Calculated properties

1. tetragonal (P42/nmc) ZrO2 with Tm on 12.5% of the cation sites and compensating vacancies on 3.12% of the O sites, stress-free, one quasi-random Zr28Tm4O62 cell: r²SCAN+rVV10 effective coordination of Tm atoms 7.8, mean bond distance of Tm to its bonded neighbours 2.310 angstrom, effective coordination of Zr atoms 6.8, mean bond distance of Zr to its bonded neighbours 2.157 angstrom, effective coordination of O atoms 3.5, mean bond distance of O to its bonded neighbours 2.173 angstrom